First-principles data

hexagonal La2O3, Ge_{La}–Ge_{La}, charge -1, spin 1/2, about C1 symmetry, nucleus: O with 1 Ge at 1.78 Å and 2 La at 2.42 to 2.59 Å, 1.78 Å from the atom with the most spin; HSE06 (remark: this charge is never the stable one); net p spin on the atom (in its PAW sphere) 0.089 electrons
O interstitial near the amorphous HfO2/amorphous In3GaZn2O8 interface, 5.4 Å into the amorphous In3GaZn2O8 from interface 2, bonded to 2 O at charge +2, bonded to 2 In + 1 Zn at charge -2; HSE06 (remark: one site in one model; the defect moves or rebonds away from this site; its depth differs with its charge); net spin moment (charge state -2) 0.00 μB; length of the O atom's shortest bond, to Zn (charge state -2) 1.993 Å; intrinsic atomic orbital (IAO) charge of the O atom (charge state -2) -0.98 e
Rh atom inserted into amorphous AlN, charge 0, mean over cells' lowest sites; r2SCAN (remark: not checked against measurements; a learned potential made the glass); solution energy (against bulk Rh) 1.69 eV; solution energy (against a free Rh atom) -3.71 eV
Mo vacancy near the interface of a-SiO2 on single-layer MoS2, 3.1 Å into the monolayer MoS2 from interface 2, at a site bonded to 6 S, Fermi level at the VBM of monolayer MoS2, against bcc Mo; HISS (remark: one site in one model; the carrier is trapped on other atoms nearby; a hybrid's energy for a metal is a doubtful reference; not checked against measurements); formation energy (charge -1) 8.70 eV
wurtzite GaN [P63mc], Sn on Ga's site next to interstitial H, net spin 0 μB at charge +2 and 1 μB at charge +1, in a metastable form at charge +2; HSE06 (remark: one charge is never the lowest (negative U); the pair isn't bound at some charges); transition level above valence band (+2/+1) 2.31 eV; transition level below conduction band (+2/+1) 0.90 eV
reaction Ru(acac)3* + O* → Ru(CH3C(O)CHC(CH2)O)(acac)2* + OH* on Ru(0001) precovered with 5.0 O per nm², 1.59 nm² cell, acac: acetylacetonate; r2SCAN+rVV10//rev-vdW-DF2 (remark: the same calculation in rev-vdW-DF2 missed its lab check on clean surfaces' barriers); activation barrier from the separately adsorbed reactants 1.23 eV
orthorhombic IrSi [No. 62], point defect W_{Si}, rich limits set by the pure elements or spontaneous vacancies, ignoring other compounds; r2SCAN (remark: not checked against measurements); solution energy (Ir-rich, W from bulk W) 1.04 eV; solution energy (Si-rich, W from bulk W) 2.51 eV
tetragonal NbP [No. 109], unsupported 0.66-nm-thick nanosheet with (112) faces, made, 6 atomic layers, unlike faces with the top one Nb-terminated, with 3.4 O atoms/nm² adsorbed in an ordered layer on the top face, 300 K, current along [11-1]; r2SCAN (remark: not checked against measurements); ballistic conductance per width (Fermi level shifted by -0.2 eV) 2.01 G₀/nm; ballistic conductance per width (Fermi level shifted by -0.1 eV) 1.83 G₀/nm; ballistic conductance per width (Fermi level shifted by +0.1 eV) 2.02 G₀/nm; ballistic conductance per width (Fermi level shifted by +0.2 eV) 2.42 G₀/nm